Simulation summary

Task: estimate the HISS result for an O vacancy with added H near the interface of monoclinic HfO2(001) on amorphous SiO2 (0.6 Å into the amorphous SiO2 from interface 1) (remark: one site in one model; a metastable level in HSE06; the passivant doesn't stay bonded at the defect; the same calculation in HSE06 missed its lab check).
Answer: +2/+1 transition energy with respect to the valence-band top of monoclinic HfO2 2.23 eV

Task: estimate the ωB97M-V//r2SCAN+rVV10 result for the etch step CHF3(g) → CHF2 (on 1 S) + F (on 1 Zn) (CHF3 breaking its C-F bond) on zinc blende ZnS(110), unpassivated (simulation cell with a 1.22 nm² cross-section parallel to the surface) (remark: not checked against measurements).
Answer: intrinsic activation energy (relative to the adsorbed reactant) 1.88 eV, transition-state energy relative to the separated reactants 1.53 eV, transition-state energy relative to the final state, E_TS − E_FS 1.11 eV and effective barrier, defined as the largest rise from any state to a later state 1.88 eV

Q: What does ωB97M-V//ωB97X-D3(BJ) give for the gas-phase dissociation ZrCl3(hmds)⁻ → ZrCl3⁻ + hmds (hmds: bis(trimethylsilyl)amido) (remark: not checked against measurements; a ground state's spin is unsure)?
A: The E_diss at 0 K is 4.58 eV.

Task: estimate the HSE result for the Sn_Ge–V_Si pair in zinc blende Si0.5Ge0.5 (an ordered alloy, charge -1, spin 1/2, about Cs symmetry, nucleus: Ge with 3 Si at 2.39 to 2.45 Å and 1 Sn at 3.02 Å, with the most spin, mean of 2 alike) (remark: sensitive to the k-mesh; the isotropic part lacks core polarization).
Answer: ⁷³Ge hyperfine principal value A_1 (ordered by increasing magnitude) -80.4 MHz, principal HFCC A(⁷³Ge), intermediate in magnitude -80.9 MHz and germanium-73 hyperfine interaction along the principal axis of strongest coupling -110 MHz